Computed values

1. TaNbW8Mo2 (P-1): DFT (r2SCAN) E_f -0.07 eV atom⁻¹